Ga<sub>3</sub>PtMg<sub>3</sub>Ge<sub>2</sub> in P-62m, hexagonal, As<sub>Ge</sub> defect, doped with 8.33% arsenic; vdW-DF-C09 (remark: doubtful); density of states within about 0.4 eV of the Fermi energy 0.225 states/eV per atom